Calculated properties

crystal, symmetry, system, method, remark, result
β-Si3N4 (0001) with surface densities of 6.0 nm⁻² for NH2 and 6.0 nm⁻² for NH, -, "C atom (in C7H14HfN3; bonded to 3 H and N; one of 2 alike) of the adsorbed product of the step N-Hf(C5H5)(NMe2)2* + N2H4 → N-Hf(C5H5)(NMe2)(NHNH2)* + HNMe2 (earlier: HfCp(NMe2)3 binds at N-H and loses NMe2 as HNMe2), surface coverage 0.67 nm⁻²", r²SCAN on r²SCAN+rVV10 geometries, the product may have lower forms, "Bader charge of C (ground state) 0.39 e; Bader charge of C (with the core hole, counting its charge) -0.76 e; adsorbate's gain of Bader electrons with the core hole (which overstates the charge transfer) 0.11; range of the initial-state C 1s shifts over the like atoms (highest less lowest) 0.09 eV"
bare m-HfO2(-111) surface, -, "C atom (bonded to 3 H and C; one of 2 alike) of intact adsorbed acetylacetone (enol), surface coverage 0.76 nm⁻²", r²SCAN on r²SCAN+rVV10 geometries, "at best metastable, as a reacted form is lower", "Bader charge of C (ground state) -0.03 e; Bader charge of C (with the core hole, counting its charge) -1.14 e; adsorbate's gain of Bader electrons with the core hole (which overstates the charge transfer) 0.17"
clean (0001) surface of ruthenium, -, "C atom (bonded to 2 H, N and C; C-N 1.47 Å, C-C 1.52 Å; one of 3 alike) of intact adsorbed Hf(NEtMe)4, surface coverage 0.63 nm⁻²", r²SCAN on r²SCAN+rVV10 geometries, -, "Bader charge of C (ground state) 0.32 e; Bader charge of C (with the core hole, counting its charge) -0.76 e; adsorbate's gain of Bader electrons with the core hole (which overstates the charge transfer) 0.56; range of the initial-state C 1s shifts over the like atoms (highest less lowest) 0.09 eV"
gaseous isopropoxodimethylindium (InMe2(OiPr)), -, "C atom (bonded to 3 H and In; one of 2 alike), one molecule in free space", r²SCAN on r²SCAN+rVV10 geometries, -, "Bader charge of C (ground state) -0.38 e; Bader charge of C (with the core hole, counting its charge) -1.20 e; range of the initial-state C 1s shifts over the like atoms (highest less lowest) 0.10 eV"
clean (111) surface of copper, -, "C atom (bonded to 2 H and O, and to Cu of the surface) of intact adsorbed HCHO, surface coverage 1.14 nm⁻²", r²SCAN on r²SCAN+rVV10 geometries, -, "Bader charge of C (ground state) 0.48 e; Bader charge of C (with the core hole, counting its charge) -0.53 e; adsorbate's gain of Bader electrons with the core hole (which overstates the charge transfer) 0.96"
α-cristobalite SiO2(101) with 4.9 single silanols per nm², -, "C atom (in a molecule with no bond to the surface; bonded to 3 H and N; one of 4 alike) of intact adsorbed SiMe2(NMe2)2, coverage 0.61 per nm²", r²SCAN on r²SCAN+rVV10 geometries, -, "Bader charge of C (ground state) 0.38 e; Bader charge of C (with the core hole, counting its charge) -0.74 e; adsorbate's gain of Bader electrons with the core hole (which overstates the charge transfer) 0.04; range of the initial-state C 1s shifts over the like atoms (highest less lowest) 0.38 eV"
tetragonal AlTi, P4/mmm, "carbon hopping between interstitial positions, highest saddle point along the three-dimensional migration path, C adjacent to 3 Al and 3 Ti", r2SCAN, "run without spin, though r2SCAN would give the crystal moments", Bader charge of C -2.49 e; Bader volume of C 15.4 Å³
bare W(110), -, "C atom (in C6H5CoO; bonded to O and Co, and to 3 W of the surface) of the adsorbed product of the step CoCp(CO)2 → Co(C5H5)(CO)* + CO*, coverage 0.88 per nm²", r²SCAN on r²SCAN+rVV10 geometries, the product may have lower forms, "Bader charge of C (ground state) -0.10 e; Bader charge of C (with the core hole, counting its charge) -0.67 e; adsorbate's gain of Bader electrons with the core hole (which overstates the charge transfer) 1.07"